Computed values

Q: What does LAK on r2SCAN geometries give for an O atom (neighbours Ga at 1.91 Å (which has 4 O), Zn at 2.09 Å (5 O), Zn at 2.12 Å (4 O), In at 2.17 Å (5 O); 2.63 Å from the defect) at an O vacancy holding one H (charge +1; as H on metal; the missing O was bonded to 2 In and 2 Zn; nearest metals In at 2.0 Å, Zn at 2.2 Å, Zn at 2.2 Å, In at 2.6 Å and Zn at 3.2 Å) in InGaZnO4 (amorphous) (remark: such values missed their lab check; a learned potential made the glass)?
A: The nuclear quadrupole coupling constant C_Q of ¹⁷O is 1.91 MHz and the electric-field-gradient (EFG) asymmetry η is 0.82.